DFT results

Crystal	Space group	Case	Method	ΔE<sub>f</sub> [eV]
Ba3Ga4Si2	C2/m	neutral Si vacancy, 27-atom cell, from the pure elements	r2SCAN	2.02
Nb<sub>6</sub>TaC<sub>3</sub>N<sub>4</sub>	Cm	Va<sub>Nb</sub><sup>×</sup> (site 4 of 6), 42-atom cell, from the pure elements	r2SCAN	4.20